First-principles data

dissociation of adsorbed Al(CH<sub>3</sub>)<sub>2</sub>Br into Al(CH<sub>3</sub>)<sub>2</sub>* and Br* on Al-terminated Al<sub>3</sub>Ta(110); harmonic transition-state theory on rev-vdW-DF2 (remark: this method missed its lab check on barriers); base-10 logarithm of the forward reaction rate constant in s⁻¹ at 200 °C: 8.2; base-10 logarithm of the forward reaction rate constant in s⁻¹ at 300 °C: 8.9; base-10 logarithm of the forward reaction rate constant in s⁻¹ at 400 °C: 9.4; log10 of the reverse rate constant in s⁻¹ at 300 °C, per site at unit coverages: 11.0; log10 of the fraction of gas-phase collisions with the surface that lead to reaction at 300 °C: 0.0
reaction Ir(cod)(Cp)* → Ir(cod)* + (Cp)* on Ir(211), cod: 1,5-cyclooctadiene; harmonic transition-state theory on optB88-vdW//rev-vdW-DF2 (remark: the same calculation in rev-vdW-DF2 missed its lab check on barriers; the path may rise further; only an estimate, as no saddle converged); base-10 logarithm of the forward reaction rate constant in s⁻¹ at 200 °C: 7.0; base-10 logarithm of the forward reaction rate constant in s⁻¹ at 300 °C: 7.9; base-10 logarithm of the forward reaction rate constant in s⁻¹ at 400 °C: 8.6; log10 of the reverse rate constant in s⁻¹ at 300 °C, per site at unit coverages: -22.9; log10 of the fraction of gas-phase collisions with the surface that lead to reaction at 300 °C: 0.0
reaction SiCl2CH3* → SiClCH3* + Cl* on Si-terminated ZrSi2(021) (axes c < a < b); harmonic transition-state theory on rev-vdW-DF2 (remark: this method missed its lab check on barriers; the barrier may be too low, as DFT didn't follow the whole path); base-10 logarithm of the forward reaction rate constant in s⁻¹ at 200 °C: 8.5; base-10 logarithm of the forward reaction rate constant in s⁻¹ at 300 °C: 9.2; base-10 logarithm of the forward reaction rate constant in s⁻¹ at 400 °C: 9.7; log10 of the reverse rate constant in s⁻¹ at 300 °C, per site at unit coverages: 4.3
the reaction SiH2N(C(CH3)(NCH(CH3)2))(CH(CH3)2)* → iPr-amd* + SiH2* on Ni-terminated δ-Ni2Si(100) (axes b < a < c), iPr-amd: N,N'-diisopropylacetamidinate; harmonic transition-state theory on optB88-vdW//rev-vdW-DF2 (remark: the same calculation in rev-vdW-DF2 missed its lab check on barriers); base-10 logarithm of the forward reaction rate constant in s⁻¹ at 200 °C: 7.4; base-10 logarithm of the forward reaction rate constant in s⁻¹ at 300 °C: 8.3; base-10 logarithm of the forward reaction rate constant in s⁻¹ at 400 °C: 9.0; log10 of the reverse rate constant in s⁻¹ at 300 °C, per site at unit coverages: 8.6
decomposition of adsorbed Al(CH<sub>3</sub>)<sub>2</sub> to adsorbed Al(CH<sub>3</sub>) and adsorbed CH<sub>3</sub> on the Cu(111) surface; harmonic transition-state theory on rev-vdW-DF2 (remark: this method missed its lab check on barriers); base-10 logarithm of the forward reaction rate constant in s⁻¹ at 200 °C: 5.9; base-10 logarithm of the forward reaction rate constant in s⁻¹ at 300 °C: 6.8; base-10 logarithm of the forward reaction rate constant in s⁻¹ at 400 °C: 7.5; log10 of the reverse rate constant in s⁻¹ at 300 °C, per site at unit coverages: 10.1
dissociation of adsorbed NbCl<sub>2</sub> into NbCl* and Cl* on Si-terminated NbSi<sub>2</sub>(10-12); harmonic transition-state theory on rev-vdW-DF2 (remark: this method missed its lab check on barriers; the surface itself rearranges; the saddle has no imaginary mode on a rigid slab); base-10 logarithm of the forward reaction rate constant in s⁻¹ at 200 °C: 9.9; base-10 logarithm of the forward reaction rate constant in s⁻¹ at 300 °C: 10.5; base-10 logarithm of the forward reaction rate constant in s⁻¹ at 400 °C: 11.0
bond-breaking step MoCl<sub>5</sub>* → MoCl<sub>4</sub>* + chlorine adatom on molybdenum (110) with a preadsorbed NH density of 10.7 nm⁻², surface cell area 1.12 nm²; harmonic transition-state theory on optB88-vdW//rev-vdW-DF2 (remark: the same calculation in rev-vdW-DF2 missed its lab check on clean surfaces' barriers; the layer rearranges into a higher form than its reference, and a lower one may exist; an adsorbed state may be short-lived; the barrier may be too high, as the path starts above the reactants' lowest state; may be too fast, as any rise to the separated fragments isn't counted); base-10 logarithm of the forward reaction rate constant in s⁻¹ at 200 °C: -2.0; base-10 logarithm of the forward reaction rate constant in s⁻¹ at 300 °C: 0.5; base-10 logarithm of the forward reaction rate constant in s⁻¹ at 400 °C: 2.2
reaction EtCpH* → (EtCp)* + H* on Si-terminated CoSi2(111), EtCpH: 1-ethylcyclopentadiene; harmonic transition-state theory on r2SCAN+rVV10//rev-vdW-DF2 (remark: the same calculation in rev-vdW-DF2 missed its lab check on barriers); base-10 logarithm of the forward reaction rate constant in s⁻¹ at 200 °C: 6.4; base-10 logarithm of the forward reaction rate constant in s⁻¹ at 300 °C: 7.9; base-10 logarithm of the forward reaction rate constant in s⁻¹ at 400 °C: 9.0; log10 of the reverse rate constant in s⁻¹ at 300 °C, per site at unit coverages: 4.9; log10 of the fraction of gas-phase collisions with the surface that lead to reaction at 300 °C: 0.0
reaction Ni(iPr-amd)* → Ni* + iPr-amd* on Al/Ni-terminated NiAl(110), iPr-amd: N,N'-diisopropylacetamidinate; harmonic transition-state theory on RPBE//rev-vdW-DF2; base-10 logarithm of the forward reaction rate constant in s⁻¹ at 200 °C: -1.8; base-10 logarithm of the forward reaction rate constant in s⁻¹ at 300 °C: 0.6; base-10 logarithm of the forward reaction rate constant in s⁻¹ at 400 °C: 2.3; log10 of the reverse rate constant in s⁻¹ at 300 °C, per site at unit coverages: 5.3
reaction Ru(EtCp)(dmpd)* + O* → Ru(cyclo[C(CH2CH3)CCHCHCH])(dmpd)* + OH* on Ru(10-15), dmpd: 2,4-dimethylpentadienyl; harmonic transition-state theory on rev-vdW-DF2 (remark: this method missed its lab check on barriers; the barrier may be far too high, as the path may not begin at the reactant's lowest pose); log10(k<sub>f</sub>/s⁻¹) at 200 °C, per site at unit coverages: -1.1; log10(k<sub>f</sub>/s⁻¹) at 300 °C, per site at unit coverages: 1.3; log10(k<sub>f</sub>/s⁻¹) at 400 °C, per site at unit coverages: 3.0; log10 of the reverse rate constant in s⁻¹ at 300 °C, per site at unit coverages: -9.5
MoF<sub>5</sub>* → MoF<sub>4</sub>* + F* on H-precovered, Si-terminated tetragonal MoSi<sub>2</sub>(112) (7.3 H/nm²), surface cell area 1.24 nm²; harmonic transition-state theory on rev-vdW-DF2 (remark: this method missed its lab check on clean surfaces' barriers; the surface itself rearranges; the layer rearranges into a higher form than its reference, and a lower one may exist; no saddle, as the path falls straight to the products; may be too fast, as any rise to the separated fragments isn't counted; further bonds break past the saddle); base-10 logarithm of the forward reaction rate constant in s⁻¹ at 200 °C: 11.6; base-10 logarithm of the forward reaction rate constant in s⁻¹ at 300 °C: 11.7; base-10 logarithm of the forward reaction rate constant in s⁻¹ at 400 °C: 11.8
dissociation of adsorbed CH<sub>3</sub>NHC into adsorbed CH<sub>3</sub>NC and H on W(110); harmonic transition-state theory on r2SCAN+rVV10//rev-vdW-DF2 (remark: the same calculation in rev-vdW-DF2 missed its lab check on barriers); base-10 logarithm of the forward reaction rate constant in s⁻¹ at 200 °C: 3.6; base-10 logarithm of the forward reaction rate constant in s⁻¹ at 300 °C: 5.4; base-10 logarithm of the forward reaction rate constant in s⁻¹ at 400 °C: 6.7; log10 of the reverse rate constant in s⁻¹ at 300 °C, per site at unit coverages: -3.5